Calculated properties

According to DFT (r2SCAN), Ru (#225) ((111)[11-2] shear at a constant hydrostatic pressure of 8 GPa, other stress components relaxed, stress and strain relative to the hydrostatic state) (remark: past the first instability in r2SCAN) has a lowest phonon frequency (over a small supercell's wavevectors without the translations, negative if imaginary, at 10.5% shear strain) of -0.88 THz, a lowest phonon frequency (over a small supercell's wavevectors without the translations, negative if imaginary, at 14% shear strain) of -3.06 THz and a lowest phonon frequency (over a small supercell's wavevectors without the translations, negative if imaginary, at 21% shear strain) of -5.34 THz. According to harmonic transition-state theory on optB88-vdW//rev-vdW-DF2, NiCl₂* + H* -> NiCl* + HCl* on Ni/Si-terminated NiSi(111), H precoverage 2.6 per nm² (slab area 1.16 × 10⁻¹⁴ cm² per cell) (remark: the same calculation in rev-vdW-DF2 missed its lab check on clean surfaces' barriers; the layer rearranges into a higher form than its reference, and a lower one may exist; the barrier may be too low, as DFT didn't follow the whole path) has a log10 of the backward rate constant in s⁻¹ (300 °C, per site at unit coverages) of 10.7. At the LAK on r2SCAN geometries level, a Zn atom (bonded to 4 O at 1.90 to 2.19 Å) in non-crystalline In–Ga–Zn oxide with [In]:[Ga]:[Zn] = 2:3:1 (melt-quench model no. 6, without defects) (remark: such values missed their lab check; a learned potential made the glass) shows a quadrupole coupling C_Q of ⁶⁷Zn of 30.1 MHz. According to RPBE on r2SCAN geometries, interstitial Cr (Crᵢ) diffusion in Ta (#229) (remark: the same calculation in r2SCAN missed its lab check) has an energy of the highest saddle above the substitutional guest of 3.43 eV. According to ωB97M-V//ωB97X-D3(BJ), gaseous MoCl5(NH2) (name: amidopentachloromolybdenum) (remark: not checked against measurements) has a vertical electron affinity of 4.25 eV and an adiabatic electron affinity of 4.66 eV. According to r2SCAN+rVV10, the etch step *Ta + *OH + HI(g) → *Ta-I + H2O(g) (HI turning OH into H2O) on a-Ta₂O₅ surface with OH coverage of 4.7 nm⁻² (one Ta whose initial Ta–O distances are 1.86, 1.90, 1.93, 1.97, 2.16, 2.17 Å, in a 1.27 nm² cell) (remark: one patch of a glass that a learned potential made; the saddle covers only a later part of the step; the surface is metastable, as it has a lower form) has a zero-point correction to the activation barrier (from the start of the path) of 0.01 eV and a zero-point correction to the transition-state energy (relative to the separated reactants) of 0.17 eV. At the r2SCAN on r2SCAN+rVV10 geometries level, a C atom (in C2H5; bonded to 2 H and C, and to Ti of the surface; one of 2 alike) of the adsorbed product of the step ZnEt* → Zn* + Et* (earlier: ZnEt2 dissociates at its bond to Et) on bare TiN(100) surface (areal coverage of 0.86 per square nanometer) (remark: the product may have lower forms) shows a Bader charge of C (ground state) of -0.33 e, a Bader charge of C (with the core hole, counting its charge) of -1.13 e, an adsorbate's gain of Bader electrons with the core hole (which overstates the charge transfer) of 0.54 and a range of the initial-state C 1s shifts over the like atoms (highest less lowest) of 0.13 eV. At the r2SCAN+rVV10 level, 1L Ga₂SSe₂ (α-In₂Se₃ prototype, bottom→top S-Ga-Se-Ga-Se) (AbCaB structure with sixfold metals and centred central anion on the polar form's lattice, measured from the polar form whose fourfold metal lies below) (remark: not checked against measurements) shows an energy relative to the polar form of 401.47 meV per 5-atom cell. At the RPBE//r2SCAN+rVV10 level, the etch step (*Si)SnF3 → *SiF + SnF2(g) (SnF2 leaving; once the site has reacted with 2 F2; Sn in place of the reacting Si atom) on Si(100)-(2×1), with one F on each dimer atom (1.18 nm² cell) (remark: not checked against measurements; may include the relief of strain in an etched pit) shows a reaction energy (to the adsorbed products, before desorption) of -1.26 eV. At the rev-vdW-DF2 level, CH₃C(O)₂CHC(CH₂)O* + O* -> CH₃C(O)₂CHC(CH)O* + OH* on Rh (100) (remark: this method missed its lab check) shows an activation barrier from the separately adsorbed reactants of 1.36 eV. According to r2SCAN+rVV10 on rev-vdW-DF2 geometries, an ordered monolayer of the carboxylic acid C13H26O2 (R-COOH → RCOO* + ½ H2, R = dodecyl) on bare Pt(111) (remark: not checked against measurements; a small difference, which magnifies errors) has a reaction energy per added molecule (on going from 3.75 to 4.28 per nm², negative if favourable) of -1.4 eV and a reaction energy per added molecule (on going from 4.28 to 5.00 per nm², negative if favourable) of -1.0 eV. At the CCSD(T)//ωB97X-D3(BJ) level, gaseous AuMe(PMe3) (name: methyl(trimethylphosphine)gold) (remark: not checked against measurements) shows a vertical ionization energy of 8.29 eV and an adiabatic ionization energy of 7.81 eV. At the ωB97M-V/SMD//B3LYP-D4 with no outer waters level, the aqueous conversion of [WO2(C7H4O3)(OH)(H2O)]⁻ (distorted octahedral, singlet, ligand bound by 1 carboxyl O and 1 phenolic O) to [WO2(C7H5O3)(OH)2]⁻ (trigonal bipyramidal, singlet, ligand bound by 1 carboxyl O, protonated at phenolic O) (balanced by liquid water; ligand, in any protonation state: salicylate) (remark: not checked against measurements) shows a standard Gibbs energy change at 25 °C of 8.9 kJ/mol. According to r2SCAN on r2SCAN+rVV10 geometries, a C atom (in C11H19O2; bonded to 4 C; one of 2 alike) of reacted 2,2,6,6-tetramethyl-3,5-heptanedione (enol) (split into C11H19O2 (on Mo) and H (on O)) on Mo(110), with half a layer of O in threefold hollows (2×1) (coverage 0.55 per nm²) (remark: other products may be lower) has a Bader charge of C (ground state) of 0.10 e, a Bader charge of C (with the core hole, counting its charge) of -0.98 e, an adsorbate's gain of Bader electrons with the core hole (which overstates the charge transfer) of 0.56 and a range of the initial-state C 1s shifts over the like atoms (highest less lowest) of 0.06 eV. According to hybrid DFT (HSE06), Au incorporated on the Al sublattice in AlN (charge +2, spin 1, about C3v symmetry, nucleus: N with 3 Al at 1.96 Å and 1 Au at 2.07 Å, 3.21 Å from the atom with the most spin) has an isotropic ¹⁴N hyperfine coupling a of 1.30 MHz, an axial ¹⁴N hyperfine coupling b (A∥ = a + 2b) of -1.72 MHz, a quadrupole coupling eQVzz/h of ¹⁴N of 6.33 MHz, a field-gradient asymmetry η of 0.00, a net spin on the atom (in its Voronoi cell) of 0.002 electrons and a net s spin on the atom (in its PAW sphere) of 0.001 electrons. According to r2SCAN with HSE06 band edges, In incorporated on the La sublattice in rhombohedral perovskite AlLaO₃ (remark: a further charge may be stable) has a highest stable charge of 0.00 e and a lowest stable charge of -2 e.